First-principles data

Compound	Symmetry	System	Theory	Result
ScAlN2	Pna21	-	DFT-PBE	ρ 3.356 g/cm3; mean nearest-neighbor separation 1.947 angstrom; cell parameter a 5.784 angstrom; b 6.790 angstrom; c lattice constant 5.037 angstrom; shortest interatomic distance involving Al 1.891 angstrom
ZnNaO4	P2/m	[010] axis strained uniaxially by +0.75%	PET-OMat-S (machine-learned potential)	mean atomic volume 11.4 Å3/atom
SnTa3S6	P63/mcm	biaxially strained by -2.4% in the (11-20) plane	DFT-PBEsol	ε_⊥ (normal to the (11-20) plane) 1.033 %
beta-silicon nitride	P63/m	+2.25% shear, axes [11-20] and [1-100]	DFT-PBE	hole effective mass (harmonic mean over directions) 1.039 m0; strain energy E_s 1.839 meV per atom; τ 2.482 GPa